Calculated properties

Task: estimate the vdW-DF2 result for tetragonal Rh<sub>2</sub>PdZn<sub>3</sub> (No. 123) ((100)-plane biaxial strain: +1%, cell clamped out of plane).
Answer: DOS near E<sub>F</sub> (about ±0.2 eV) 0.479 states/eV per atom, strain energy per atom 2.003 meV atom⁻¹ and mean biaxial stress (tension positive) 2.422 GPa

Task: estimate the PET-OMat-S (machine-learned potential) result for tetragonal ordered Sc<sub>0.75</sub>In<sub>0.25</sub>N (No. 139) (3 GPa) (remark: without LO-TO splitting).
Answer: highest Γ-point phonon frequency 520 1/cm

Task: estimate the HISS result for Sc5Al2N7 (R-3m) (+1.5% biaxial strain in the (0001) plane).
Answer: computed E<sub>g</sub> 1.88 eV

Q: What does r2SCAN give for orthorhombic GeO<sub>2</sub> (No. 62)?
A: The density ρ is 5.749 g/cm³, the avg. NN distance r<sub>NN</sub> is 1.875 Å, the unit cell dimension a is 9.185 Å, the lattice parameter b is 2.866 Å, the lattice constant c is 4.592 Å and the ⟨d⟩ from the Ge site to its 7 NNs is 2.036 Å.
In the lab, GeO2 (α, tetragonal, P42/mnm) shows a density of 6.239 g/cm³ (293 K).

Task: estimate the EAM (force field) result for tetragonal WCu<sub>4</sub>Al<sub>3</sub> (No. 123).
Answer: minimum optical phonon frequency ω<sub>min</sub> at the Γ point (imaginary modes negative) 59.84 1/cm

Q: What does MACE-MPA-0+D3(BJ) (machine-learned potential) give for monoclinic LaYMo<sub>2</sub>N<sub>6</sub> (No. 6) (uniaxially strained by -2.4% along [001])?
A: The mean atomic volume is 15.4 Å³/atom.

Q: What does HSE03 give for BaSrPdGa (R3m) (at 2 GPa)?
A: The DOS near E<sub>F</sub> (about ±0.2 eV) is 0.878 states/eV per atom and the average band velocity magnitude at E<sub>F</sub> is 3.661 10⁵ m/s.

Q: What does SOGGA11 give for beta-BaHfP<sub>2</sub>O<sub>8</sub> (remark: without LO-TO splitting)?
A: The highest Γ-point phonon frequency is 1170 1/cm.

Q: What does LAK give for Sn2GeSi9 (P3m1) (-1.2% uniaxial strain along [0001])?
A: The DOS near E<sub>F</sub> (about ±0.4 eV) is 0.074 states/eV per atom, the strain energy per atom is 2.006 meV atom⁻¹ and the uniaxial stress (tension positive) is -2.310 GPa.

Q: What does LDA give for hexagonal YRuZn (No. 187)?
A: The DOS near E<sub>F</sub> (about ±0.2 eV) is 0.394 states/eV per atom and the average band velocity magnitude at E<sub>F</sub> is 5.579 10⁵ m/s.

Task: estimate the r2SCAN result for tetragonal Sr<sub>3</sub>Al<sub>2</sub>O<sub>6</sub> (No. 139) (under biaxial strain of +0.8% in the (001) plane).
Answer: strain energy per atom 1.477 meV atom⁻¹ and mean biaxial stress (tension positive) 2.509 GPa

Task: estimate the HISS result for orthorhombic WCoCu (No. 44).
Answer: computed E<sub>g</sub> 0.00 eV

Task: estimate the PBEsol+D3 result for monoclinic Zn<sub>3</sub>Al<sub>3</sub>SbAs<sub>2</sub>Se<sub>3</sub> (No. 8).
Answer: formation energy -0.49 eV per atom

Q: What does PBEsol give for orthorhombic HfTi<sub>2</sub>FeOs<sub>2</sub>Al<sub>6</sub> (No. 44) (remark: doubtful)?
A: The conduction-band effective mass is 0.36 m0.

Task: estimate the MS-PBEl result for tetragonal NbCr<sub>2</sub> (No. 141).
Answer: computed E<sub>g</sub> 0.00 eV

Q: What does r2SCAN give for CaTiF5 (C2/c)?
A: The formation energy is -3.91 eV per atom.

Q: What does HSE12+SOC give for monoclinic LuTaS<sub>4</sub> (No. 15) (uniaxially strained by +1% along [001])?
A: The minimum optical phonon frequency ω<sub>min</sub> at the Γ point (imaginary modes negative) is 70.34 1/cm.

Q: What does PET-OMat-S (machine-learned potential) give for orthorhombic HfTe (No. 62)?
A: The mean atomic volume is 24.0 Å³/atom.

Q: What does r2SCAN give for hexagonal TaNiAs (No. 189)?
A: The formation energy is -0.37 eV per atom.

Q: What does HSE06 give for monoclinic Rb<sub>2</sub>YScSe<sub>2</sub>S<sub>2</sub> (No. 10)?
A: The mean atomic volume is 27.6 Å³/atom.

Q: What does HSE12s give for ZrSSe (P3m1) (+2% biaxial strain in the (0001) plane)?
A: The computed E<sub>g</sub> is 1.47 eV.
Experiment gives ZrSSe (P-3m1) a band gap of 1.46 eV (single crystal, n-type, approximate).

Q: What does PET-MAD-S 1.6 (machine-learned potential) give for orthorhombic Ta<sub>3</sub>Ir<sub>5</sub> (No. 38) (3 GPa) (remark: without LO-TO splitting)?
A: The highest Γ-point phonon frequency is 212 1/cm.

Q: What does AM05 give for rhombohedral Cd<sub>7</sub>S<sub>4</sub>Se<sub>3</sub> (No. 160)?
A: The computed lowest direct bandgap is 0.659 eV.

Q: What does PBEsol give for Ca2MgSbAs (Cmc21)?
A: The bulk modulus K is 43 GPa.

Task: estimate the r2SCAN result for tetragonal Pt<sub>5</sub>AuIn<sub>2</sub> (No. 139) (remark: doubtful: the average over energy may be far from the value at the Fermi level itself, and can even change the other way).
Answer: DOS near E<sub>F</sub> (about ±0.2 eV) 0.516 states/eV per atom

Task: estimate the r2SCAN+D3(BJ)-ATM result for Ba2MgO2Cl2 (C2/m).
Answer: conduction-band effective mass 0.41 m0

Q: What does HSE06 give for rhombohedral K<sub>2</sub>LiP (No. 160) (remark: doubtful: it relaxed to a cell whose proportions differ from the given one's by over 8%)?
A: The minimum optical phonon frequency ω<sub>min</sub> at the Γ point (imaginary modes negative) is 108.5 1/cm.

Task: estimate the BEEF-vdW result for YGa3N4 (Pmm2) (on the lattice of InGa3N4) (remark: without LO-TO splitting).
Answer: highest Γ-point phonon frequency 677 1/cm

Q: What does N12 give for InGa3As3N (Pm)?
A: The mean atomic volume is 20.4 Å³/atom.

Task: estimate the PBEsol result for Mg8SeSTe6 (Pm) (-1% uniaxial strain along [010]).
Answer: minimum optical phonon frequency ω<sub>min</sub> at the Γ point (imaginary modes negative) 37.21 1/cm

Task: estimate the HISS result for VFe4AlSi2 (R-3m) (-0.75% biaxial strain in the (10-10) plane).
Answer: minimum optical phonon frequency ω<sub>min</sub> at the Γ point (imaginary modes negative) 242.1 1/cm

Task: estimate the PBEsol result for orthorhombic Cu<sub>4</sub>Al (No. 65).
Answer: DOS near E<sub>F</sub> (about ±0.2 eV) 0.319 states/eV per atom, polarization-averaged intraband plasma energy 7.708 eV and direction-averaged ρλ 8.204 10⁻¹⁶ Ω m²